Mn diffusing along the (112̄2)[11̄00] STGB of hcp Ru was studied in DFT (r2SCAN) (remark: this method missed its lab check), where its Em of the Mn–vacancy complex on Ru sites, ∥ [11̄00] equals 1.96 eV, its Em of the Mn–vacancy complex on Ru sites, ∥ [112̄3̄] equals 1.27 eV, its Em(Mn_i) along [11̄00], interstitial or interstitialcy equals 2.50 eV and its Em(Mn_i) along [112̄3̄], interstitial or interstitialcy equals 2.29 eV.